DFT results

Formula, Symmetry, Functional, Formation energy [eV atom⁻¹]
CaPaUS6, P-31c, r2SCAN+rVV10, -1.78
rubidium neptunium tantalum sulfide Rb₂NpTaS₆, "R3̄m, No. 166", r2SCAN+rVV10, -1.38
Na₄NpO₂(CO₃)₃, "Cc, No. 9", r2SCAN+U, -2.15
Ti-Pd-Zn compound Ti₅PdZn₆, "Immm, No. 71", DFT (r2SCAN), -0.27
yttrium scandium iridium silicide Y₃Sc₃IrSi₂, "P6̄2m, No. 189", DFT (r2SCAN), -0.78
strontium palladium indium antimonide Sr₂Pd₃InSb₄, "P4̄m2, No. 115", r2SCAN+rVV10, -0.73
strontium platinum rhodium nitride Sr₂PtRhN₂, "Pmmm, No. 47", DFT (r2SCAN), -0.75
potassium strontium cobalt hydride KSrCoH₆, "F4̄3m, No. 216", DFT (r2SCAN), -0.47
GaTeSe₂, "P1, No. 1", r2SCAN+rVV10, -0.35
copper gold silicide Cu₂Au₅Si, "Cmcm, No. 63", DFT (r2SCAN), 0.00
Sr-Rh-Sn compound Sr₂Rh₂Sn, "C2/c, No. 15", DFT (r2SCAN), -0.57
CH₅MnO₄P, "Pnma, No. 62", r2SCAN+rVV10, -1.29